Simulation summary

GGA-PBEsol gives a neutral germanium vacancy (V_Ge) (8-fold site) in Mg₄SrGe₃ [P4/mmm] (32-atom cell) a density of states N(E) averaged over approximately EF ± 0.4 eV of 0.279 states/eV per atom.